| Formula | Symmetry | System | Method | Remark | Surface energy per unit area [J/m^2] | measured |
|---|---|---|---|---|---|---|
| BeZnTe2 (beryllium zinc telluride) | Pmc21, No. 26 | (010) surface plane, slab thickness = 21.4 Å | WC | doubtful: it includes the strain energy of another functional's geometry | 0.35 | - |
| LiCsSeO4(110) surface | F-43m, No. 216 | slab thickness = 5.8 Å | r2SCAN+rVV10 | - | 0.29 | - |
| YTiGe (yttrium titanium germanide) | I4/mmm, No. 139 | (100) surface plane, slab thickness = 8.0 Å | DFT (PBEsol) | - | 1.69 | - |
| body-centered tetragonal gallium(110) surface | - | slab thickness = 18.0 Å | DFT-LDA | doubtful: it includes the strain energy of another functional's geometry | 0.77 | Ga (Cmce): mean surface energy 0.767 J/m² (283 to 293 K) |
| WNb3CN3(11-20) surface | P3m1, No. 156 | slab thickness = 4.4 Å | r2SCAN meta-GGA | - | 3.32 | - |
| Ta2CN | P3m1 | (11-20) surface, 6.5 Å film | DFT-LDA | doubtful: it includes the strain energy of another functional's geometry | 2.03 | - |
| Pt-Ni compound PtNi2 | C2/m, No. 12 | (100) surface plane, slab thickness = 7.7 Å | N12 | doubtful: it includes the strain energy of another functional's geometry | 2.33 | - |
| cobalt diselenide (CoSe2) | C2/m, No. 12 | (100) surface plane, slab thickness = 8.8 Å | DFT (PBEsol) | - | 0.67 | - |